r²SCAN run on Sr2Ni2As2N (C2/m), +2% uniaxial strain along [001] finished: theoretical electronic band gap = 0.00 eV
LDA run on MoTlBr₆ (Fm3̄m) finished: magnetization M = 0.12 μB per atom